DFT results

the reaction CHCHCHCHCCHCH* → CHCHCHCHC* + C2H2* on Al/Cu-terminated η2-CuAl(001) (axes b < c < a) by r²SCAN+rVV10//rev-vdW-DF2 (remark: not checked against measurements) → reaction energy at infinite separation of the adsorbed species 0.52 eV
splitting of surface-bound H2O into surface-bound OH and H on the ruthenium (10-15) surface already carrying 1.8 ethylcyclopentadienyl ligands per square nanometer, 1.69 nm² cell by rev-vdW-DF2 (remark: not checked against measurements) → reaction energy at infinite separation of the adsorbed species -0.90 eV